DFT results

We ran r2SCAN on an Au_C center in 4H-SiC (P63mc, hexagonal) (4H, hexagonal C site, charge state +3) and found that its on-site force constant of Au (softest direction) is 16.7 eV/Å², its on-site force constant of Au (intermediate direction) is 16.7 eV/Å² and its on-site force constant of Au (stiffest direction) is 17.0 eV/Å².